Crystal, Space group, System, Method, Result
aluminium nitride (AlN), #186, "N-site Sb at the (11-20) prism-plane stacking fault, with a shift of 1/2[1-101], charge 0", r²SCAN, "Bader charge on Sb at the site closest to the fault plane -2.17 e; d_min(Sb–X) at the site nearest the fault plane, X = any neighboring atom 2.368 angstrom; Bader charge on Sb in the bulk-like region far from the fault -2.20 e; nearest-neighbor distance of Sb far from the fault 2.362 angstrom; relaxation volume at a bulk-like site far from the fault plane 24.3 Å3"
one Sb atom on freestanding single-layer graphene hosting a DV(555-777) defect, -, where it lands, r2SCAN+rVV10, net atomic charge of Sb from Bader analysis 0.42 e; shortest Sb-C distance 2.29 angstrom
W, Im-3m, Sb on W's site at the top of the slip by 1/2[11-1] on (112), r²SCAN, "Bader charge on Sb at the site closest to the fault plane -0.38 e; d_min(Sb–X) at the site nearest the fault plane, X = any neighboring atom 2.752 angstrom; Bader charge on Sb in the bulk-like region far from the fault -0.35 e; nearest-neighbor distance of Sb far from the fault 2.803 angstrom; relaxation volume at a bulk-like site far from the fault plane 3.2 Å3"
one Sb atom on freestanding single-layer h-BN with an isolated B monovacancy, -, where it lands, r2SCAN+rVV10, net atomic charge of Sb from Bader analysis 1.69 e; Sb magnetic moment (Hirshfeld) 0.00 μB; net magnetic moment (spin) 0 μB; shortest Sb-N distance 2.00 angstrom
one Sb atom on free-standing monolayer 1H-MoS2 with a vacancy of one Mo and three of its S neighbours (cut from the upper face), -, where it lands from above, r2SCAN+rVV10, net atomic charge of Sb from Bader analysis 0.35 e; Sb magnetic moment (Hirshfeld) 0.04 μB; net magnetic moment (spin) 1 μB; shortest Sb-Mo distance 2.76 angstrom